DFT results

1. BN(1L)/Al2Se3(1L) stack (polar Al2Se3, α-In2Se3 prototype), √7×√7 on √3×√3 cells, rotated by 11°, the polar layer strained to fit, as the polar layer's dipole switches from away from BN to toward it: optB86b-vdW (remark: not checked against measurements; sensitive to the choice of valence shells) area-normalized energy change 0.28 meV/Å^2
2. single H-MoTe2 sheet lying on a polar single sheet of CuInP2S6, √3×√3 on 1×1 cells, rotated by 30°, the polar layer strained to fit, as the polar layer's dipole switches from away from H-MoTe2 to toward it: optB86b-vdW (remark: not checked against measurements; sensitive to the choice of valence shells) area-normalized energy change -1.45 meV/Å^2
3. heterobilayer with MoS2 on top of polar CuGaP2Se6, 2×2 overlayer on a 1×1 polar layer strained to match it, going from the state polarized away from MoS2 to the state polarized toward it: optB86b-vdW (remark: not checked against measurements; sensitive to the choice of valence shells) area-normalized energy change -1.68 meV/Å^2
4. monolayer GaSe-type AlTe on a polar monolayer of α-In2Se3, 1×1 on 1×1 cells, the polar layer strained to fit, as the polar layer's dipole switches from away from GaSe-type AlTe to toward it: rev-vdW-DF2 (remark: not checked against measurements; sensitive to the choice of valence shells) area-normalized energy change 1.87 meV/Å^2